crystal & space group & system & experiment & functional & remark & electron band mass [m_0] \\
\hline
Al$_2$Ga$_2$PN$_3$ & I$\bar{4}$2m, #121 & - & - & PW91 & - & 0.18 \\
Al$_2$YLaO$_6$ & R32, #155 & - & - & GGA-PBEsol & - & 1.25 \\
ordered MgZnSi$_{0.5}$Ge$_{0.5}$O$_4$ & Cm, #8 & - & - & r²SCAN & - & 0.36 \\
BiSbTe$_3$ & R$\bar{3}$m, #166 & sheet, layer count 1 & - & r2SCAN+D4 & - & 0.11 \\
TiHf$_2$S$_6$ & C2/m, #12 & - & - & GGA-PBE & doubtful & 0.71 \\
Ga3PAsSb & Cm & - & - & r2SCAN+D3(BJ) & - & 0.05 \\
Sb$_2$Te$_3$ & R$\bar{3}$m, #166 & sheet, 2L & - & optB88-vdW & - & 0.09 \\
PdKCsF$_6$ & F$\bar{4}$3m, #216 & - & - & LDA & - & 2.55 \\
InScSi$_2$O$_7$ & C2, #5 & - & - & PW91 & - & 0.54 \\
Cd2MnS3 & Imm2 & - & - & GGA-PBE & - & 0.10 \\
W$_2$SnHfO$_{10}$ & Cm, #8 & - & - & GGA-PBE & doubtful & 0.61 \\
ordered Ge$_{0.5}$Si$_{0.5}$P & Cm, #8 & - & - & PBE+D3 & doubtful & 0.31 \\
ordered H$_2$Cd$_{0.5}$Zn$_{0.5}$O$_2$ & P2/m, #10 & - & - & LDA & - & 0.32 \\
ordered AlP$_{0.5}$Sb$_{0.125}$As$_{0.375}$ & R3m, #160 & - & - & GGA-PBEsol & - & 0.27 \\
2H-WSSe & - & sheet, 2L & - & LDA (VWN) & - & 0.60 \\
Cs$_3$P$_2$Br$_7$Cl$_2$ & Cm, #8 & - & - & r²SCAN & doubtful & 0.46 \\
NaCl-type LiH & - & - & - & r²SCAN & - & 0.31 \\
ordered Si$_{0.5}$Ge$_{1.5}$CO$_2$ & C2, #5 & - & - & optB88-vdW & - & 0.37 \\
In$_2$CdS$_4$ & I$\bar{4}$, #82 & - & In2CdS4 (Fd-3m): electron mass = 0.18 m_e & GGA-PBEsol & - & 0.18 \\
BiSbSeTe$_2$ & - & sheet & - & r²SCAN & - & 0.11 \\
Y3InO6 & Pc & - & - & r2SCAN+D3(BJ) & - & 0.46 \\
SnSb$_2$Se$_2$Te$_2$ & - & sheet & - & GGA-PBE & - & 0.10 \\
ThHfSi$_2$O$_8$ & I$\bar{4}$m2, #119 & - & - & LDA & - & 1.65 \\
ordered Y$_2$Hf$_{1.5}$Zr$_{0.5}$O$_7$ & R$\bar{3}$m, #166 & - & - & GGA-PBE & - & 0.68 \\